At the r2SCAN level, CeFe4Sb12 (Im-3) shows a Vzz(Fe) of 4.49 ×10²¹ V/m², a η of the EFG at Fe of 0.12, a Vzz(Sb) of -21.6 ×10²¹ V/m², a η of the EFG at Sb of 0.32, a Sb quadrupolar coupling constant CQ (absolute value) of 283 MHz and a max. NQR freq. (Sb) of 83.4 MHz.